Simulation summary

ωB97M-V/SMD//B3LYP-D4 with no outer waters and a literature proton hydration energy run on aqueous equilibrium [La(NH3)(H2O)7]³⁺ + H2O ⇌ [La(NH3)(OH)(H2O)7]²⁺ + H⁺ (remark: this method missed its lab check; the method's mean absolute error on like measurements is 4.1 log units) finished: acid dissociation constant (pKa) at 25 °C = 11.5, standard reaction Gibbs energy at 25 °C = 65.4 kJ mol⁻¹
r2SCAN-D4/SMD//B3LYP-D4 with 12 explicit outer waters run on the aqueous equilibrium [FeF2(H2O)4]⁺ ⇌ [FeF2(OH)(H2O)3] + H⁺ (remark: the same calculation in ωB97M-V/SMD missed its lab check; the method's mean absolute error on like measurements is 2.6 log units) finished: acid dissociation constant (pKa) at 25 °C = 2.5
PBE0-D3(BJ)/SMD//B3LYP-D4 with no outer waters and a literature proton hydration energy run on aqueous-phase H⁺ dissociation step from C₆H₈NO₆⁻ to C₆H₇NO₆²⁻, ligand, in any protonation state: nitrilotriacetate (remark: the same calculation in ωB97M-V/SMD missed its lab check; the method's mean absolute error on like measurements is 3.8 log units) finished: acid dissociation constant (pKa) at 25 °C = 5.1
ωB97M-V/SMD//B3LYP-D4 with no outer waters and a literature proton hydration energy run on the aqueous equilibrium C6H16NO3⁺ ⇌ C6H15NO3 + H⁺, ligand, in any protonation state: triethanolamine (remark: this method missed its lab check; the method's mean absolute error on like measurements is 3.0 log units) finished: acid dissociation constant (pKa) at 25 °C = 8.7, standard reaction Gibbs energy at 25 °C = 49.5 kJ mol⁻¹
r2SCAN-D4/SMD//B3LYP-D4 with no outer waters and a literature proton hydration energy run on H⁺ release on reaction of aqueous [Ge(HPO₄)(OH)₃]⁻ with H₂O to form [Ge(HPO₄)(OH)₄]²⁻, ligand, in any protonation state: phosphate (remark: the same calculation in ωB97M-V/SMD missed its lab check; the method's mean absolute error on like measurements is 4.0 log units) finished: acid dissociation constant (pKa) at 25 °C = 7.3
LC-ωPBE-D3(BJ)/SMD//B3LYP-D4 with no outer waters and a literature proton hydration energy run on [Zn(C₅H₇O₂)(H₂O)₄]⁺(aq) = [Zn(C₅H₇O₂)(OH)(H₂O)₃](aq) + H⁺(aq), ligand, in any protonation state: acetylacetonate (remark: the same calculation in ωB97M-V/SMD missed its lab check; the method's mean absolute error on like measurements is 4.1 log units) finished: acid dissociation constant (pKa) at 25 °C = 12.5
ωB97M-V/C-PCM//B3LYP-D4 with no outer waters and a literature proton hydration energy run on the aqueous equilibrium [Ni(C2O4)(H2O)4] ⇌ [Ni(C2O4)(OH)(H2O)3]⁻ + H⁺, ligand, in any protonation state: oxalate (remark: the same calculation in ωB97M-V/SMD missed its lab check) finished: acid dissociation constant (pKa) at 25 °C = 12.7
r2SCAN-D4/SMD//B3LYP-D4 with 12 explicit outer waters run on reaction [Ga(C₂HO₄)(H₂O)₅]²⁺ ⇌ [Ga(C₂O₄)(H₂O)₄]⁺ + H₂O + H⁺ in aqueous solution, ligand, in any protonation state: oxalate (remark: the same calculation in ωB97M-V/SMD missed its lab check; the method's mean absolute error on like measurements is 2.6 log units) finished: acid dissociation constant (pKa) at 25 °C = -5.5